compound  space group  system  method  remark  resonant phonon-scattering frequency [THz]
3C-silicon carbide  F-43m  substitutional Pt impurity at the C site (Pt_C), charge state +2  PBEsol (partly with r²SCAN force constants) + T-matrix  not checked against measurements; the defect's scattering is probably a little low; a weak resonance can come from the cell's size; from a small supercell, whose images affect the defect strongly  2.5
α-germanium  -  substitutional Sn atom (Sn_Ge), zero net charge  HSE06 (partly with r²SCAN force constants) + T-matrix  not checked against measurements  1.9
sapphire (aluminum oxide)  -  substitutional Si impurity at the O site (Si_O), charge state +4, Si relaxed off-center, resembling an interstitial–vacancy pair  HSE06 (partly with r²SCAN force constants) + T-matrix  not checked against measurements; the defect's scattering is probably a little low; a weak resonance can come from the cell's size  3.7
cubic gallium phosphide  -  substitutional O impurity at the P site (O_P), charge state +1  HSE06 (partly with r²SCAN force constants) + T-matrix  not checked against measurements; the defect's scattering is probably a little low; a weak resonance can come from the cell's size  2.0